Rb2LiCdF6 in Fm-3m, cubic, K incorporated on the Li sublattice, 1 in 4 by r2SCAN+D4 → substitution energy 1.5 eV
HfTi2Ir2PdZnIn2 in Amm2, orthorhombic by PBEsol → enthalpy of formation -0.6 eV atom⁻¹
auricupride (AuCu3), Ca incorporated on the Au sublattice, 1 in 8 by HSE06 → D(E) averaged from about 0.4 eV below to about 0.4 eV above E_F 0.244 states/eV per atom
Be4CdTe5(100) in I-4m2, tetragonal, 6.1 Å film by HISS+SOC (remark: doubtful: it includes the strain energy of another functional's geometry) → surface energy σ 0.4 J/m2
Zr3TiS8 in R-3m, sheet, 3 layers by r2SCAN+rVV10 → calculated E_g (direct) 0.878 eV
Fe6CoPt2Ni in P4mm, Cu substituting for Fe (next to 4 Fe and 8 Pt), 16.7% Cu by HSEsol → D(E) averaged from about 0.4 eV below to about 0.4 eV above E_F 0.324 states/eV per atom, spin polarization near the Fermi level -33.69 %, total spin moment per cell 18.69 μ_B, maximum site-projected spin moment 3.555 μ_B
Au in Fm-3m, cubic, substitutional In impurity, 1 in 27 by PBEsol (remark: doubtful) → substitution energy -0.8 eV
CaCdPH in P63mc, Sc substituting for Ca, 1 in 8 by optB88-vdW (remark: doubtful: it includes the strain energy of another functional's geometry) → substitution energy 1.4 eV